Task: estimate the harmonic transition-state theory on RPBE//rev-vdW-DF2 result for the surface reaction CH3C(CH3)OH_ads → CH3C(CH3)O_ads + H_ads on single-crystal Pt(111).
Answer: log10 of the forward rate constant in s⁻¹ at 200 °C 4.1, log10 of the forward rate constant in s⁻¹ at 300 °C 5.5, log10 of the forward rate constant in s⁻¹ at 400 °C 6.5 and log10 of the reverse rate coefficient in s⁻¹ per surface site at 300 °C, for unit coverages of the reacting species 2.2

Task: estimate the r2SCAN+rVV10//rev-vdW-DF2 result for the Si2H6* → 2 SiH3* reaction on the mixed cobalt/silicon-terminated CoSi(100) carrying 3.4 CO nm⁻² (1.17 nm² cell) (remark: the same calculation in rev-vdW-DF2 missed its lab check on clean surfaces' barriers; the slab's lower magnetic state isn't used; the clean surface's value is doubtful).
Answer: coverage-induced shift of the transition-state energy from its clean-surface value, both relative to the gas phase -0.03 eV

Task: estimate the PW6B95-D3(BJ)//ωB97X-D3(BJ) (ωB97X-V for some structures) result for the product complex of the gas-phase ligand exchange NiH(tmeda)Cl + SiH4 → NiH2(tmeda) + SiH3Cl (triplet; tmeda: tetramethylethylenediamine) (remark: not checked against measurements; a ground state's spin is unsure).
Answer: 298 K enthalpy referenced to the isolated reactants 52.9 kJ/mol

Q: What does r2SCAN with half a core hole give for an O atom (neighbours Zn at 2.01 Å (which has 4 O), Zn at 2.03 Å (4 O), In at 2.04 Å (5 O), In at 2.18 Å (6 O)) in amorphous indium gallium zinc oxide with an atomic ratio of In:Ga:Zn = 5:1:6 (defect-free, quenched sample 7, 1 eV broadening, energy scale calibrated to ZnO's measured peak) (remark: such values missed their lab check; a learned potential made the glass)?
A: The onset energy of the oxygen K-edge NEXAFS spectrum at the 0.25 Mb level is 531.62 eV, the O K-edge absorption centroid position in the 528–548 eV window is 538.64 eV, the X-ray absorption peak energy Ep (O K edge, 1st of 4 peaks) is 533.8 eV, the hν at the 2nd of 4 O K-edge absorption maxima is 536.0 eV, the E_peak (O K-edge absorption, peak 3 of 4) is 539.1 eV and the position of the 4th of 4 absorption peaks at the O K edge is 541.7 eV.